DFT results

crystal	system	theory	remark	result
few-layer WS<sub>2</sub> (5 layers, stacking order AbA-BcB-AbA-CaC-AcA)	registry given bottom first, anions in caps	rev-vdW-DF2 with spin-orbit coupling	not checked against measurements	change in average atomic-site electrostatic potential from layer 1 to layer 2 (numbered from the bottom up) -50.7 mV; change in average atomic-site electrostatic potential from layer 2 to layer 3 (numbered from the bottom up) 59.9 mV; change in average atomic-site electrostatic potential from layer 3 to layer 4 (numbered from the bottom up) 59.9 mV; change in average atomic-site electrostatic potential from layer 4 to layer 5 (numbered from the bottom up) -8.4 mV
otherwise clean Si(001)-2×1	reaction SiH2* → Si* + H2(g) (elimination from an adsorbed fragment; the group's H leaves with one of its own H atoms) bridging the two atoms of one dimer (Si and Si), 2.36 nm² cell	HSE06-D3(BJ)//r2SCAN+rVV10	not checked against measurements	reaction energy to the separated products 1.73 eV; pre-desorption reaction energy (to adsorbed products) 1.66 eV; ΔE<sub>des</sub> of the gaseous product 0.08 eV
Si<sub>0.5</sub>Ge<sub>0.5</sub>(100)-(2×1):H with one H per dimer atom	C atom (bonded to H, C and N; one of 2 alike) of intact adsorbed 1,3-dimethylimidazol-2-ylidene, adsorption density 0.82 nm⁻²	PBEsol ΔSCF on r2SCAN+rVV10 geometries	one random arrangement of the alloy; at best metastable, as a reacted form is lower; a bond of the surface opens; less sure, as electrons probably drifted into a level that the hole pulls down	C 1s core ionization energy (relative to the vacuum level of the surface with no adsorbate, calibrated using one experimental peak) 291.60 eV
fluorinated α-Al2O3(0001), with 15.3 F per nm²	ligand transfer F* + HCl → Cl* + HF, which hands Cl to a top Al atom (originally bonded to 3 O and 3 F), 1.37 nm² cell	r2SCAN+rVV10	-	interatomic Cl-Al distance in the activated complex (bond made by the reaction) 2.30 Å; interatomic H-F distance in the activated complex (bond made by the reaction) 0.96 Å; H-Cl separation at the saddle point (bond broken in the reaction) 1.73 Å; F-Al separation at the saddle point (bond broken in the reaction) 3.06 Å; lower bound on the magnitude of the transition-state imaginary frequency 144 cm^-1